formula & system & functional & remark & result \\
\hline
hydrogenated amorphous silicon carbon nitride (SiCN:H) with 39 at.% H (model composition Si$_{36}$N$_{22}$C$_{28}$H$_{54}$) & reaction Si-N + HF → Si-F + H-N of one molecule with one Si-N bond, at one 1.77 Å bond picked as typical, with the attacked Si bonded to 1 N and 3 C, and the leaving N to 3 Si at angles of 113° and 119° to the bond, with the molecule beside it, before it reacts & r2SCAN+rVV10 & the glass is a bond-switching model & Bader charge on the attacked Si atom 2.85 e; q$_{Bader}$(leaving N) -2.28 e; q$_{Bader}$(F of the molecule) -0.80 e; partial charge (Bader) on the transferred H 0.70 e \\
OSG network (SiCOH) of composition Si$_{27}$C$_{18}$O$_{45}$H$_{54}$ with 1.5 silicon atoms per CH3 group & reaction Si-O + HCl → Si-Cl + H-O of one molecule with one Si-O bond, transition state of the attack on Si with 3 O and 1 C neighbours, at one 1.63 Å bond chosen for a low-lying TS, the departing O joined to 2 Si at 140° to the bond & r2SCAN+rVV10 & the glass is a bond-switching model & Bader charge on the attacked Si atom 3.06 e; q$_{Bader}$(leaving O) -1.52 e; q$_{Bader}$(Cl of the molecule) -0.76 e; partial charge (Bader) on the transferred H 0.67 e \\